{"formula": "C15 Cr₂Ta", "case": "(111) plane strained biaxially by +2.25%, remaining dimensions unchanged", "xc": "DFT-HSE06", "average DOS within approximately ±0.2 eV of the Fermi level [states/eV per atom]": 0.540, "energy relative to the unstrained structure [meV per atom]": 24.84, "avg. in-plane stress (+ = tension) [GPa]": 12.51}